Calculated properties

Calculations on a surface O atom (bonded to 3 Zn, and to Zn of the adsorbate; level with the adsorbate-free surface's top heavy atom) beside the adsorbed product of the step ZnEt2 → ZnEt* + Et* on pristine wurtzite ZnO(10-10) (surface coverage 0.75 nm⁻²) with r²SCAN+rVV10 (remark: the product may have lower forms) yield an O-Zn bond length (min) of 1.96 Å, a maximum O–Zn bond length of 2.10 Å and an O–Zn(ads) bond length of 1.85 Å.